Compound, Symmetry, System, Method, Remark, Result
silicon (Si), -, "interstitial lanthanum diffusion, path: the lowest for long-range travel, charge +3", HSE06 hybrid DFT, a change of spin could lower the barrier, migration energy barrier 1.00 eV
single Cu adatom on C2/m CuAl(20-1) with mixed Al/Cu termination, -, "lowest-energy surface rearrangement found without enlarging the surface cell, lattice angle β = 125°", RPBE, the same calculation in r2SCAN missed its lab check on pure metals' adatoms; this form of the face wouldn't be stable in equilibrium, "migration barrier along [0-10] 0.47 eV; total activation energy of diffusion (E_form + E_mig) in the [0-10] direction, stoichiometric crystal at 300 °C 0.98 eV; migration barrier across [0-10] 1.08 eV; total activation energy of diffusion (E_form + E_mig), direction perpendicular to [0-10], stoichiometric crystal at 300 °C 1.59 eV"
bixbyite indium(III) oxide, "Ia-3, #206", "interstitial sodium diffusion, path: the lowest for long-range travel, charge +1", DFT (PBEsol), not checked against measurements, migration energy barrier 1.13 eV
the Si vacancy on Nb/Si-terminated C40 NbSi2(11-20), -, "ideal cut, lowest-energy termination", DFT (PBEsol), the same calculation in r2SCAN missed its lab check on pure metals' adatoms; its lowest form is Si vacancy plus Si on Nb's site plus Nb on Si's site; this ideal face wouldn't be stable in equilibrium, "migration barrier along [001] 1.89 eV; total activation energy of diffusion (E_form + E_mig) in the [001] direction, stoichiometric crystal at 300 °C 3.28 eV; hopping barrier along [001] measured from the deepest metastable state on the hop path 1.76 eV"
Mo, Im-3m, "Mg migration by the vacancy mechanism, path: the lowest for long-range travel, on Mo's site, paired with a vacancy of Mo", DFT (PBEsol), -, migration energy barrier 1.35 eV
aluminum (Al), "Fm-3m, #225", Al vacancy pair, DFT (PBEsol), "the same calculation in r2SCAN missed its lab check on diffusion in compounds, but not in pure metals", migration energy barrier 0.32 eV; E_f + E_m 1.85 eV; migration barrier E_m (reference: lowest metastable intermediate on the minimum-energy path) 0.25 eV
diffusion of the Al self-interstitial along the Σ5 (310)[001] symmetric tilt grain boundary in L12 Al3Sc, -, -, DFT (PBEsol), not checked against measurements; may depend on the cell's width, "migration barrier along [1-30] 1.76 eV; migration barrier along the easiest direction, referenced to bulk -0.02 eV; migration barrier in the easiest direction minus the bulk's, plus the segregation energy -2.42 eV"
HZO (HfZrO₄), "Pc, #7", "interstitial platinum diffusion, an ordered alloy, path: the lowest for long-range travel along one line, charge +2", HSE06 hybrid DFT, not checked against measurements, migration energy barrier 2.31 eV
atomic Hf adsorbed on the Al/Hf-terminated (001) facet of HfAl (structure type CrB), -, "ideal, unreconstructed surface", r2SCAN meta-GGA, this method missed its lab check on pure metals' adatoms; its lowest form is Hf on Al's site plus Al adatom; uses lower magnetic states in which it wasn't relaxed; this ideal face wouldn't be stable in equilibrium, "migration barrier along [100] 1.62 eV; saddle-point energy E_sp for jumps parallel to [100], measured from the unreconstructed defect 0.33 eV"
AuAl2, Fm-3m, Al vacancy, RPBE, the same calculation in r2SCAN missed its lab check on diffusion in compounds, "migration energy barrier 0.91 eV; E_a of diffusion including the defect formation energy, stoichiometric compound at 300 °C 2.11 eV"
diffusion of the Cu vacancy along the metastable form of the coincidence interface of Al-terminated θ-CuAl2(001) with Ta-terminated WC-type TaN(0001), -, "surface cell ratio 3:15, misorientation 15°, ε1 = 0.1% and ε2 = -3.7% in TaN", r2SCAN meta-GGA, this method missed its lab check; an idealized interface; the clean interface may be only metastable, "migration barrier along [010] 0.98 eV; migration barrier along [-100] 0.98 eV; migration barrier along the easiest direction, referenced to bulk 0.14 eV; migration barrier in the easiest direction minus the bulk's, plus the segregation energy -0.98 eV"
gallium(III) arsenide (GaAs), -, "interstitial boron diffusion, path: the lowest for long-range travel, charge -1", DFT (PBEsol), -, migration energy barrier 0.97 eV
4H-silicon carbide, -, "interstitial iron diffusion, path: the lowest for long-range travel within one plane, charge +2", HSE06 hybrid DFT, a change of spin could lower the barrier; not checked against measurements, migration energy barrier 2.48 eV
diffusion of the interstitial O along the (211) twin boundary in θ-CuAl2, -, -, r2SCAN meta-GGA, not checked against measurements, "migration barrier along [01-1] 1.65 eV; migration energy barrier for the in-plane direction perpendicular to [01-1] 1.65 eV; migration barrier along the easiest direction, referenced to bulk 0.29 eV; migration barrier in the easiest direction minus the bulk's, plus the segregation energy -0.11 eV"
titanium silicocarbide (Ti₃SiC₂), "P6₃/mmc, #194", "vacancy-assisted aluminum migration, occupying the Si lattice site, associated with a missing Si atom", RPBE on r2SCAN geometries, not checked against measurements; activation energies built on it missed their lab check, migration barrier within the (001) plane 1.00 eV; energy of the highest solute–vacancy exchange transition state above the lowest-energy solute–vacancy pair 1.00 eV
pentatitanium trisilicide (Ti₅Si₃), "P6₃/mcm, #193", substitutional Si on the Ti sublattice paired with a single Ti vacancy, DFT (PBEsol), the same calculation in r2SCAN missed its lab check on diffusion in compounds; a lower path may exist, "migration barrier perpendicular to the c axis 2.82 eV; activation energy for diffusion in the basal plane (formation + migration), stoichiometric crystal at 300 °C 8.90 eV; basal-plane migration barrier relative to the lowest metastable state on the path 2.75 eV; E_m along c 1.73 eV; activation energy for diffusion along c (formation + migration), stoichiometric crystal at 300 °C 7.81 eV"